First-principles data

Compound  Space group  System  Theory  Remark  Highest phonon wavenumber at q = 0 (without LO–TO splitting) [cm^-1]
TiRh2  Cmmm  +1% biaxial strain in the (001) plane  HSE06  without LO-TO splitting  281